Computed values

rhombohedral Li6UPd12 in R-3, no. 148 by r2SCAN meta-GGA -> theoretical density 9.12 g cm⁻³, signed distance to the hull of all other phases (positive above) 37 meV/atom, cohesive energy per atom 3.79 eV/atom, electronic DOS g(E_F) 0.30 per eV per atom
orthorhombic ZnAlON in Pmc2_1, no. 26 by r2SCAN+rVV10 -> theoretical density 4.64 g cm⁻³, signed distance to the hull of all other phases (positive above) -3 meV/atom, cohesive energy per atom 5.00 eV/atom
tetragonal SrAl3Si in I4mm, no. 107 by r2SCAN meta-GGA -> theoretical density 3.08 g cm⁻³, signed distance to the hull of all other phases (positive above) 51 meV/atom, cohesive energy per atom 3.71 eV/atom, electronic DOS g(E_F) 0.33 per eV per atom
orthorhombic Sc3Ag4Al4 in Immm, no. 71 by DFT-LDA -> theoretical density 5.87 g cm⁻³, signed distance to the hull of all other phases (positive above) 43 meV/atom, electronic DOS g(E_F) 0.62 per eV per atom